1. RuRh3 (0001) surface (P6_3/mmc), 4.3-Å-thick slab: HISS E_vac − EF 5.26 eV
2. Sc3Ta2NbC6, (010)-cut slab, thickness ≈ 14 Å, indexed as {11-20} in the underlying hexagonal cell, Hf substituted for the outermost Sc: DFT-r2SCAN E_vac − EF 3.92 eV
3. MoCo2Pt, (100)-cut slab, ca. 7 Å thick: TM (remark: doubtful) E_vac − EF 4.89 eV
4. Nb5Al3, (101)-cut slab, ~11 Å thick, outermost Nb replaced by Hf: DFT-PBEsol E_vac − EF 3.97 eV
5. Y3N2 (11-20) surface (R-3m), 5.2-Å-thick slab: GAM E_vac − EF 2.77 eV
6. V5Cu (Cmmm), (010) surface, 12.0 Å film: BEEF-vdW E_vac − EF 4.87 eV
7. YRuSb2 (100) surface (P4/nmm), 13.0-Å-thick slab: DFT-r2SCAN E_vac − EF 4.00 eV
8. Co3Ga2Ge2 (100) surface (Immm), 5.8-Å-thick slab: DFT-HSE06 E_vac − EF 4.77 eV